First-principles data

AlN(10-10), with one F on each top Al and one H on each top N, surface N atom (bonded to 4 Al; 2.5 Å below the surface's top heavy atom; one of 6 alike); r2SCAN+rVV10; N-Al bond length (min) 1.88 Å; distance from N to its farthest bonded Al neighbor 1.89 Å